Simulation summary

4H-SiC by PBE0@PBE -> calculated direct band gap 5.046 eV; vs experiment: SiC (3C, F-43m): smallest direct gap = 5.8 eV (X5v-X1c critical point transition, assigned with band calculation, reflectivity)
monoclinic AgY<sub>2</sub>KO<sub>4</sub> in C2/m, #12, (010) surface, 5.1 Å thick film by DFT-PBE -> electron affinity (EA) 2.02 eV
orthorhombic AlY<sub>2</sub>Si<sub>2</sub> in Immm, #71, (100) surface, 8.1 Å thick film by DFT-r2SCAN -> workfunction 3.66 eV
orthorhombic TaFeO<sub>4</sub> in Cmcm, #63 by DFT-PBE -> total magnetic moment per atom 0.83 μB/atom